{"compound": "4H-SiC", "system": "Be_C, in its lowest form at each charge", "method": "DFT-HSE06", "remark": "not checked against measurements", "change in defect formation energy at -1.5% volumetric strain under hydrostatic deformation, charge state -1, Fermi level at the VBM [meV]": 212, "change in defect formation energy at +1.5% volumetric strain under hydrostatic deformation, charge state -1, Fermi level at the VBM [meV]": -212, "change in defect formation energy at -2% biaxial strain in the (001) plane for charge state -1, with the Fermi level at the VBM [meV]": 306, "strain-induced shift in formation energy for the lowest-energy defect orientation, uniaxial stress along [100], -1% strain, q = -1, E_F = E_VBM [meV]": -58, "strain-induced shift in formation energy for the lowest-energy defect orientation, uniaxial stress along [100], +1% strain, q = -1, E_F = E_VBM [meV]": -173}
{"compound": "wurtzite GaN", "space_group": "P63mc", "system": "interstitial Ru, in its lowest form at each charge", "method": "DFT-HSE06", "remark": "not checked against measurements", "change in defect formation energy at -1.5% volumetric strain under hydrostatic deformation, charge state +2, Fermi level at the VBM [meV]": 248, "change in defect formation energy at +1.5% volumetric strain under hydrostatic deformation, charge state +2, Fermi level at the VBM [meV]": -237, "change in defect formation energy at -2% biaxial strain in the (001) plane for charge state +2, with the Fermi level at the VBM [meV]": 806, "change in defect formation energy at +2% biaxial strain in the (001) plane for charge state +2, with the Fermi level at the VBM [meV]": -473, "strain-induced shift in formation energy for the lowest-energy defect orientation, uniaxial stress along [100], -1% strain, q = +2, E_F = E_VBM [meV]": 208, "strain-induced shift in formation energy for the lowest-energy defect orientation, uniaxial stress along [100], +1% strain, q = +2, E_F = E_VBM [meV]": -58}
{"compound": "aluminum nitride (AlN)", "system": "W_Al, in its lowest form at each charge", "method": "DFT-HSE06", "remark": "not checked against measurements", "change in defect formation energy at -1.5% volumetric strain under hydrostatic deformation, charge state +2, Fermi level at the VBM [meV]": 110, "change in defect formation energy at +1.5% volumetric strain under hydrostatic deformation, charge state +2, Fermi level at the VBM [meV]": -106, "change in defect formation energy at -2% biaxial strain in the (001) plane for charge state +2, with the Fermi level at the VBM [meV]": -6, "change in defect formation energy at +2% biaxial strain in the (001) plane for charge state +2, with the Fermi level at the VBM [meV]": 8, "strain-induced shift in formation energy for the lowest-energy defect orientation, uniaxial stress along [100], -1% strain, q = +2, E_F = E_VBM [meV]": -21, "strain-induced shift in formation energy for the lowest-energy defect orientation, uniaxial stress along [100], +1% strain, q = +2, E_F = E_VBM [meV]": -9}
{"compound": "baddeleyite-type HfO₂", "system": "Irᵢ, in its lowest form at each charge", "method": "DFT-HSE06", "remark": "the supercell may bias an open shell's anisotropy; not checked against measurements", "change in defect formation energy at -1.5% volumetric strain under hydrostatic deformation, charge state +2, Fermi level at the VBM [meV]": 188, "change in defect formation energy at +1.5% volumetric strain under hydrostatic deformation, charge state +2, Fermi level at the VBM [meV]": -212, "change in defect formation energy at -2% biaxial strain in the (001) plane for charge state +2, with the Fermi level at the VBM [meV]": 304, "change in defect formation energy at +2% biaxial strain in the (001) plane for charge state +2, with the Fermi level at the VBM [meV]": -352, "ΔE_f (q = +2, E_F = E_VBM) at -1% strain under uniaxial stress along [100] [meV]": 40, "ΔE_f (q = +2, E_F = E_VBM) at +1% strain under uniaxial stress along [100] [meV]": -46}
{"compound": "zincblende Si₀.₅Ge₀.₅", "system": "Sb_Si–P_Ge center, an ordered alloy, in its lowest form at each charge", "method": "DFT-HSE06", "remark": "not checked against measurements", "ΔE_f (q = 0) at a hydrostatic volume change ΔV/V_0 = -1.5% [meV]": 67, "ΔE_f (q = 0) at a hydrostatic volume change ΔV/V_0 = +1.5% [meV]": -68, "change in defect formation energy at -2% biaxial strain in the (001) plane, most favorable orientation, charge state 0 [meV]": 90, "change in defect formation energy at +2% biaxial strain in the (001) plane, most favorable orientation, charge state 0 [meV]": -142, "E_form(ε = -1%) − E_form(ε = 0), uniaxial σ ∥ [110], q = 0, lowest-energy orientation [meV]": -10, "E_form(ε = +1%) − E_form(ε = 0), uniaxial σ ∥ [110], q = 0, lowest-energy orientation [meV]": -68}
{"compound": "corundum (Al₂O₃)", "system": "Co_Al, in its lowest form at each charge", "method": "DFT-HSE06", "remark": "not checked against measurements", "ΔE_f (q = 0) at a hydrostatic volume change ΔV/V_0 = -1.5% [meV]": -2, "ΔE_f (q = 0) at a hydrostatic volume change ΔV/V_0 = +1.5% [meV]": 2, "strain-induced shift in formation energy under -2% in-plane biaxial strain on (001), charge state q = 0 [meV]": -11, "strain-induced shift in formation energy under +2% in-plane biaxial strain on (001), charge state q = 0 [meV]": -6, "formation energy change ΔE_form of the defect in charge state 0 (uniaxial stress ∥ [100], -1% strain) [meV]": 0, "formation energy change ΔE_form of the defect in charge state 0 (uniaxial stress ∥ [100], +1% strain) [meV]": 0}
{"compound": "β-Si₃N₄", "system": "C_N–B_Si center, in its lowest form at each charge", "method": "DFT-HSE06", "remark": "the supercell may bias an open shell's anisotropy; not checked against measurements", "change in defect formation energy at -1.5% volumetric strain under hydrostatic deformation, charge state +1, Fermi level at the VBM [meV]": -64, "change in defect formation energy at +1.5% volumetric strain under hydrostatic deformation, charge state +1, Fermi level at the VBM [meV]": 50, "change in defect formation energy at -2% biaxial strain in the (001) plane for charge state +1, with the Fermi level at the VBM [meV]": 327, "change in defect formation energy at +2% biaxial strain in the (001) plane for charge state +1, with the Fermi level at the VBM [meV]": -492, "strain-induced shift in formation energy for the lowest-energy defect orientation, uniaxial stress along [100], -1% strain, q = +1, E_F = E_VBM [meV]": 22, "strain-induced shift in formation energy for the lowest-energy defect orientation, uniaxial stress along [100], +1% strain, q = +1, E_F = E_VBM [meV]": -88}
{"compound": "α-quartz SiO2", "space_group": "P3221", "system": "C on Si's site next to a vacancy of O, in its lowest form at each charge", "method": "DFT-HSE06", "remark": "the supercell may bias an open shell's anisotropy; depends on the cell's size; not checked against measurements", "change in defect formation energy at -1.5% volumetric strain under hydrostatic deformation, charge state -1, Fermi level at the VBM [meV]": -98, "change in defect formation energy at +1.5% volumetric strain under hydrostatic deformation, charge state -1, Fermi level at the VBM [meV]": 116, "change in defect formation energy at -2% biaxial strain in the (001) plane for charge state -1, with the Fermi level at the VBM [meV]": -44, "change in defect formation energy at +2% biaxial strain in the (001) plane for charge state -1, with the Fermi level at the VBM [meV]": 212, "strain-induced shift in formation energy for the lowest-energy defect orientation, uniaxial stress along [100], -1% strain, q = -1, E_F = E_VBM [meV]": -63, "strain-induced shift in formation energy for the lowest-energy defect orientation, uniaxial stress along [100], +1% strain, q = -1, E_F = E_VBM [meV]": -88}
{"compound": "sinoite (Si₂N₂O)", "system": "Cu_Si, in its lowest form at each charge", "method": "DFT-HSE06", "remark": "not checked against measurements", "change in defect formation energy at -1.5% volumetric strain under hydrostatic deformation, charge state -3, Fermi level at the VBM [meV]": 219, "change in defect formation energy at +1.5% volumetric strain under hydrostatic deformation, charge state -3, Fermi level at the VBM [meV]": -227, "change in defect formation energy at -2% biaxial strain in the (001) plane for charge state -3, with the Fermi level at the VBM [meV]": 484, "change in defect formation energy at +2% biaxial strain in the (001) plane for charge state -3, with the Fermi level at the VBM [meV]": -572, "ΔE_f (q = -3, E_F = E_VBM) at -1% strain under uniaxial stress along [100] [meV]": 119, "ΔE_f (q = -3, E_F = E_VBM) at +1% strain under uniaxial stress along [100] [meV]": -150}
{"compound": "theta-CuAl₂", "system": "Ir_Cu", "method": "DFT-PBEsol", "remark": "not checked against measurements", "hydrostatic strain-induced shift in formation energy at ΔV/V = -1.5% [meV]": 43, "hydrostatic strain-induced shift in formation energy at ΔV/V = +1.5% [meV]": -38, "change in defect formation energy at -2% biaxial strain in the (001) plane [meV]": 78, "change in defect formation energy at +2% biaxial strain in the (001) plane [meV]": -61, "formation energy change ΔE_form (uniaxial stress ∥ [100], -1% strain) [meV]": 12, "formation energy change ΔE_form (uniaxial stress ∥ [100], +1% strain) [meV]": -11}
{"compound": "C", "space_group": "Fd3̄m", "system": "Mg_C, in its lowest form at each charge", "method": "DFT-HSE06", "ΔE_f (q = 0) at a hydrostatic volume change ΔV/V_0 = -1.5% [meV]": 471, "ΔE_f (q = 0) at a hydrostatic volume change ΔV/V_0 = +1.5% [meV]": -463, "change in defect formation energy at -2% biaxial strain in the (001) plane, most favorable orientation, charge state 0 [meV]": 975, "change in defect formation energy at +2% biaxial strain in the (001) plane, most favorable orientation, charge state 0 [meV]": -1187, "E_form(ε = -1%) − E_form(ε = 0), uniaxial σ ∥ [110], q = 0, lowest-energy orientation [meV]": 247, "E_form(ε = +1%) − E_form(ε = 0), uniaxial σ ∥ [110], q = 0, lowest-energy orientation [meV]": -326}
{"compound": "bixbyite In2O3", "space_group": "Ia-3", "system": "interstitial O next to interstitial O, in its lowest form at each charge", "method": "DFT-HSE06", "remark": "not checked against measurements", "change in defect formation energy at -1.5% volumetric strain under hydrostatic deformation, charge state -2, Fermi level at the VBM [meV]": 298, "change in defect formation energy at +1.5% volumetric strain under hydrostatic deformation, charge state -2, Fermi level at the VBM [meV]": -292, "change in defect formation energy at -2% biaxial strain in the (001) plane, most favorable orientation, charge state -2, Fermi level at the VBM [meV]": 318, "change in defect formation energy at +2% biaxial strain in the (001) plane, most favorable orientation, charge state -2, Fermi level at the VBM [meV]": -465, "strain-induced shift in formation energy for the lowest-energy defect orientation, uniaxial stress along [110], -1% strain, q = -2, E_F = E_VBM [meV]": 26, "strain-induced shift in formation energy for the lowest-energy defect orientation, uniaxial stress along [110], +1% strain, q = -2, E_F = E_VBM [meV]": -92}
{"compound": "C54 TiSi₂", "system": "Sc_Ti", "method": "DFT-PBEsol", "remark": "not checked against measurements", "hydrostatic strain-induced shift in formation energy at ΔV/V = -1.5% [meV]": 89, "hydrostatic strain-induced shift in formation energy at ΔV/V = +1.5% [meV]": -88, "change in defect formation energy at -2% biaxial strain in the (001) plane [meV]": 180, "change in defect formation energy at +2% biaxial strain in the (001) plane [meV]": -164, "formation energy change ΔE_form (uniaxial stress ∥ [100], -1% strain) [meV]": 38, "formation energy change ΔE_form (uniaxial stress ∥ [100], +1% strain) [meV]": -37}
{"compound": "Pt", "system": "vanadium substitutional", "method": "DFT-PBEsol", "remark": "this method missed its lab check", "hydrostatic strain-induced shift in formation energy at ΔV/V = -1.5% [meV]": -72, "hydrostatic strain-induced shift in formation energy at ΔV/V = +1.5% [meV]": 66, "change in defect formation energy at -2% biaxial strain in the (111) plane [meV]": -34, "change in defect formation energy at +2% biaxial strain in the (111) plane [meV]": 111, "formation energy change ΔE_form (uniaxial stress ∥ [100], -1% strain) [meV]": -7, "formation energy change ΔE_form (uniaxial stress ∥ [100], +1% strain) [meV]": 9}
{"compound": "monoclinic ZrO2", "space_group": "P21/c", "system": "interstitial F next to interstitial H, in its lowest form at each charge", "method": "DFT-HSE06", "remark": "the pair may not be bound; not checked against measurements", "change in defect formation energy at -1.5% volumetric strain under hydrostatic deformation, charge state -2, Fermi level at the VBM [meV]": 101, "change in defect formation energy at +1.5% volumetric strain under hydrostatic deformation, charge state -2, Fermi level at the VBM [meV]": -56, "change in defect formation energy at +2% biaxial strain in the (001) plane for charge state -2, with the Fermi level at the VBM [meV]": -222, "ΔE_f (q = -2, E_F = E_VBM) at -1% strain under uniaxial stress along [100] [meV]": 63, "ΔE_f (q = -2, E_F = E_VBM) at +1% strain under uniaxial stress along [100] [meV]": -63}
{"compound": "ordered Hf₀.₅Zr₀.₅O₂", "space_group": "Pc", "system": "Zn_Hf, an ordered alloy, in its lowest form at each charge", "method": "DFT-HSE06", "remark": "not checked against measurements", "change in defect formation energy at -1.5% volumetric strain under hydrostatic deformation, charge state -2, Fermi level at the VBM [meV]": 64, "change in defect formation energy at +1.5% volumetric strain under hydrostatic deformation, charge state -2, Fermi level at the VBM [meV]": -64, "change in defect formation energy at -2% biaxial strain in the (001) plane for charge state -2, with the Fermi level at the VBM [meV]": 12, "change in defect formation energy at +2% biaxial strain in the (001) plane for charge state -2, with the Fermi level at the VBM [meV]": -86, "ΔE_f (q = -2, E_F = E_VBM) at -1% strain under uniaxial stress along [100] [meV]": -30, "ΔE_f (q = -2, E_F = E_VBM) at +1% strain under uniaxial stress along [100] [meV]": 21}
{"compound": "beta-Ga₂O₃", "space_group": "C2/m", "system": "C_O, in its lowest form at each charge", "method": "DFT-HSE06", "remark": "the supercell may bias an open shell's anisotropy; not checked against measurements", "change in defect formation energy at -1.5% volumetric strain under hydrostatic deformation, charge state -1, Fermi level at the VBM [meV]": 104, "change in defect formation energy at +1.5% volumetric strain under hydrostatic deformation, charge state -1, Fermi level at the VBM [meV]": -104, "change in defect formation energy at -2% biaxial strain in the (001) plane for charge state -1, with the Fermi level at the VBM [meV]": 298, "change in defect formation energy at +2% biaxial strain in the (001) plane for charge state -1, with the Fermi level at the VBM [meV]": -413, "ΔE_f (q = -1, E_F = E_VBM) at -1% strain under uniaxial stress along [100] [meV]": 28, "ΔE_f (q = -1, E_F = E_VBM) at +1% strain under uniaxial stress along [100] [meV]": -28}
{"compound": "diamond cubic Si", "space_group": "Fd-3m", "system": "As on Si's site next to a vacancy of Si, in its lowest form at each charge", "method": "DFT-HSE06", "remark": "the spin is unsure", "change in defect formation energy at -1.5% volumetric strain under hydrostatic deformation, charge state -1, Fermi level at the VBM [meV]": -220, "change in defect formation energy at +1.5% volumetric strain under hydrostatic deformation, charge state -1, Fermi level at the VBM [meV]": 194, "change in defect formation energy at +2% biaxial strain in the (001) plane, most favorable orientation, charge state -1, Fermi level at the VBM [meV]": -60, "strain-induced shift in formation energy for the lowest-energy defect orientation, uniaxial stress along [110], +1% strain, q = -1, E_F = E_VBM [meV]": -37}
{"compound": "A-type La₂O₃", "system": "Cr_La, in its lowest form at each charge", "method": "DFT-HSE06", "remark": "the supercell may bias an open shell's anisotropy; not checked against measurements", "ΔE_f (q = 0) at a hydrostatic volume change ΔV/V_0 = -1.5% [meV]": -44, "ΔE_f (q = 0) at a hydrostatic volume change ΔV/V_0 = +1.5% [meV]": 24, "strain-induced shift in formation energy under -2% in-plane biaxial strain on (001), charge state q = 0 [meV]": -362, "E_form(ε = -1%) − E_form(ε = 0), uniaxial σ ∥ [100], q = 0, lowest-energy orientation [meV]": -62, "E_form(ε = +1%) − E_form(ε = 0), uniaxial σ ∥ [100], q = 0, lowest-energy orientation [meV]": -7}
{"compound": "Ge", "system": "P_Ge–P_Ge center, in its lowest form at each charge", "method": "DFT-HSE06", "remark": "the pair may not be bound", "change in defect formation energy at -1.5% volumetric strain under hydrostatic deformation, charge state +2, Fermi level at the VBM [meV]": -40, "change in defect formation energy at +1.5% volumetric strain under hydrostatic deformation, charge state +2, Fermi level at the VBM [meV]": 37, "change in defect formation energy at -2% biaxial strain in the (001) plane, most favorable orientation, charge state +2, Fermi level at the VBM [meV]": 122, "strain-induced shift in formation energy for the lowest-energy defect orientation, uniaxial stress along [110], -1% strain, q = +2, E_F = E_VBM [meV]": 117, "strain-induced shift in formation energy for the lowest-energy defect orientation, uniaxial stress along [110], +1% strain, q = +2, E_F = E_VBM [meV]": 101}
{"compound": "magnesium oxide (MgO)", "system": "Hᵢ–F_O center, in its lowest form at each charge", "method": "DFT-HSE06", "remark": "not checked against measurements", "ΔE_f (q = 0) at a hydrostatic volume change ΔV/V_0 = -1.5% [meV]": 176, "ΔE_f (q = 0) at a hydrostatic volume change ΔV/V_0 = +1.5% [meV]": -173, "change in defect formation energy at -2% biaxial strain in the (001) plane, most favorable orientation, charge state 0 [meV]": 272, "change in defect formation energy at +2% biaxial strain in the (001) plane, most favorable orientation, charge state 0 [meV]": -352, "E_form(ε = -1%) − E_form(ε = 0), uniaxial σ ∥ [110], q = 0, lowest-energy orientation [meV]": 39, "E_form(ε = +1%) − E_form(ε = 0), uniaxial σ ∥ [110], q = 0, lowest-energy orientation [meV]": -114}